Simulation summary

At the rev-vdW-DF2 level, the reaction RuO(tmm)* → RuO* + tmm* on Ru(10-15) (tmm: trimethylenemethane) shows a Ru–C distance in the transition state, breaking bond of 3.16 Å, a ν‡ (magnitude of the imaginary frequency, fixed slab) of 119 cm^-1, a net atomic Bader charges summed over the adsorbate in the transition state of -1.03 e and a ZPE correction to the forward barrier of -0.04 eV.